## Ta at the Σ9 (221)[1-10] symmetric tilt grain boundary in bcc Mo, substituting for Mo, 1.12 solute atoms per nm²
PBEsol + Landauer transport results
remark: the same calculation in r2SCAN missed its lab check on pure metals' clean boundaries; may not be converged
specific resistance added to the clean boundary's: -0.063 fΩ m²
specific resistance: 0.783 fΩ m²
mean electron reflection probability: 49.2 %
Landauer conductance per area: 0.6289 ×10¹⁵ S/m²